First-principles data

- Zr substituting for Ir at the Σ5 (310)[001] symmetric tilt grain boundary in CsCl-type IrAl, substituting on the most open Ir site, one solute atom per 0.85 nm²: r2SCAN (remark: not checked against measurements) ΔE_seg from a substitutional site in bulk IrAl (negative = attractive) -2.83 eV